DFT results

Formula & System & Functional & Remark & Result \\
\hline
2H Cu$_3$Al martensite & - & rev-vdW-DF2 & - & shortest Al-Cu interatomic distance 2.587 Å; nearest-neighbor Cu-Cu distance 2.581 Å \\
Al at the Σ9 (221)[1-10] symmetric tilt grain boundary in fcc Cu & substituting for Cu, 1.3 solute atoms per nm² & r²SCAN & the solute's site lies off the boundary plane & d$_{min}$(Al-Cu) 2.50 Å; q$_{Bader}$(Al solute) 1.69 e; normal expansion relative to the clean grain boundary 0.02 Å \\